crystal	system	theory	remark	lower limit of log10(uptake rate on Cu(111) / uptake rate on hydroxylated Si$_3$N$_4$) at 150 °C	lower limit of log10(uptake rate on Cu(111) / uptake rate on hydroxylated Si$_3$N$_4$) at 250 °C	lower limit of log10(uptake rate on Cu(111) / uptake rate on hydroxylated Si$_3$N$_4$) at 350 °C	upper limit of log10 of the uptake rate on Cu(111) over that on hydroxylated Si$_3$N$_4$ at 150 °C	upper limit of log10 of the uptake rate on Cu(111) over that on hydroxylated Si$_3$N$_4$ at 250 °C	upper limit of log10 of the uptake rate on Cu(111) over that on hydroxylated Si$_3$N$_4$ at 350 °C
bare Cu(111) versus β-Si3N4(0001) with 6.0 OH and 6.0 NH per nm²	initial uptake of bis(cyclopentadienyl)dimethylhafnium with no inhibitor, precursor at 10 Pa	transition-state theory on r2SCAN+rVV10 (no better than guessing on published processes)	this method missed its lab check on sticking probabilities; first steps on ideal surfaces, not a film's selectivity; the limits are for a further step that takes 1 s or no time; the slab has a lower form; this approach missed its lab check on selectivity; uptake on Cu(111) may be too high	-3.2	-2.4	-1.8	0.7	0.6	0.5